Simulation summary

Calculations on antipolar orthorhombic (Pbca) Hf0.5Zr0.5O2 with Y on 12.5% of the cation sites and W on 6.25% of the cation sites (stress-free, one quasi-random Hf13Zr13Y4W2O64 cell) with r2SCAN+rVV10 (remark: not checked against measurements) yield a total energy difference with respect to the polar Pca2_1 polymorph of -7.3 meV per formula unit.
Calculations on an O atom (bonded to 3 Ga; 3.30 Å from the defect) at an O vacancy (charge +2; the missing O was bonded to 1 In and 2 Ga; nearest metals Ga at 2.2 Å, Ga at 2.4 Å, Ga at 2.8 Å, Ga at 2.8 Å and In at 2.9 Å) in amorphous indium gallium oxide with an atomic In:Ga ratio of 1:5 with DFT-r2SCAN (remark: such values missed their lab check; a learned potential made the glass) yield a nuclear quadrupole coupling constant C_Q of ¹⁷O of 4.23 MHz and an EFG tensor asymmetry of 0.41.
With DD-PBE0 on HSE06 geometries, we obtain for the Cu_{Zn}–In_{Zn} center in wurtzite zinc(II) oxide (charge +1, spin 1/2, about C1 symmetry, nucleus: O with 2 Zn at 1.99 Å, 1 In at 2.03 Å and 1 Cu at 2.14 Å, 2.14 Å from the atom with the most spin) a ¹⁷O quadrupolar coupling constant C_Q of -2.18 MHz and a site spin magnetisation (Voronoi-cell integration) of 0.003 electrons.
With r2SCAN ΔSCF on r2SCAN+rVV10 geometries, we obtain for a C atom (bonded to H and 2 C, and to Ta of the surface; C-C 1.38 to 1.46 Å, C-surface Ta 2.74 Å; one of 2 alike) of intact adsorbed CoCp2 on bare cubic TaN(100), distorted (coverage 0.65 per nm²) (remark: not checked against measurements; the thin slab distorts; the surface is metastable, as it has a lower form; partly dissociated, with a bond stretched by over 18%; the slab is probably too thin, so it may be 0.4 eV off) a work-function-corrected C 1s binding energy shift vs. C with 4 bonded H neighbours in CH4 vapour (Φ of the adsorbate-free surface added) of -3.06 eV, a carbon 1s chemical shift (initial-state part, relative to carbon bonded to 4 H in CH4 vapour, after adding the work function of the surface without adsorbates) of 0.98 eV and a final-state (FS) term of the C 1s CLS (ref. C bound to 4 H in CH4 gas, adsorbate-free surface WF added) of -4.04 eV.